- Sr₃Ca₂ZnN₃Cl₃ (space group Cm): hybrid DFT (HSE06) (remark: doubtful: it includes the strain energy of another functional's geometry) ΔE_mix vs. R3m SrCaNCl and R3m SrZnNCl -52.21 meV/atom